Simulation summary

Compound; Space group; Theory; Result
Sb4Se3; R-3m; PET-OMAD-S (machine-learned potential); energy of formation -0.17 eV/atom
ScTaPd6; Cmmm; optPBE-vdW; density of states within about 0.4 eV of the Fermi level 0.531 states/eV per atom